Computed values

crystal & system & functional & remark & ⁷¹Ga quadrupolar coupling constant C_Q [MHz] & η$_Q$ \\
\hline
InGaZnO$_4$ (amorphous, low density, 5.53 g/cm³) & Ga atom (bonded to 4 O; 3.72 Å from the defect) at interstitial H (charge -1; as a hydroxyl; nearest metals Zn at 2.6 Å, In at 2.8 Å, Ga at 2.9 Å, Ga at 2.9 Å and In at 3.1 Å) & r2SCAN & such values missed their lab check; a learned potential made the glass; it may ionize in a larger cell; metals trap two of the electrons, and in HSE06 such forms are almost never as stable as charge +1; the sign means little, as η is near 1 & -17.3 & 0.93 \\